First-principles data

We ran GGA-PBEsol on Au2Hg2Pt4Zr (#44) (remark: doubtful: the cell and its end members may not have kept one structure) and found that its ΔE_mix vs. I4/mmm ZrPt4Au4 and I4/mmm ZrPt4Hg4 is -1.423 meV per atom. We ran HSE06 hybrid DFT on a thin film exposing the (0001) face of Br3La (ca. 11 Å thick, outermost bromine exchanged for iodine) and found that its electron affinity χ is 2.85 eV. We ran r2SCAN+D3(BJ) on HfSSeTe2Zr (#12) and found that its calculated energy band gap is 0.00 eV. When an Ir substitutional on Cu (Ir_Cu) (site 2 of 2) in kesterite Cu2GeTe4Zn (site fraction 1/8) is calculated with SCAN+rVV10, the calculated electronic gap between occupied and empty levels is 0.000 eV. We ran SG4 on In substituting for Sn in IrSnSe (P21/c) (1 in 12) (remark: doubtful: it includes the strain energy of another functional's geometry) and found that its ΔE_sub is 0.93 eV. When a Ru substitutional on Fe (Ru_Fe) (next to 6 Fe and 2 Mn) in Co2Fe4Mn (#42) (doped with 12.5% ruthenium) is calculated with r2SCAN meta-GGA (remark: doubtful), the electronic DOS in a window of about ±0.4 eV centered on the Fermi energy is 0.588 states/eV per atom, the spin polarisation of the electronic states near the Fermi level is -17.72 %, the total magnetic moment per cell is 30.31 μ_B and the largest atomic spin magnetic moment is 3.291 μ_B. We ran r2SCAN meta-GGA on the (100) surface of Fr5Br4I (Immm) (10.5 Å film) and found that its ionization potential is 5.27 eV. When rutile TiO2 (P42/mnm) is calculated with HSE12, the calculated widest gap in the density of states around E_F is 3.964 eV and the calculated electronic gap between occupied and empty levels is 3.964 eV. In the lab, it shows a band gap of 3.0 eV (rutile, bulk).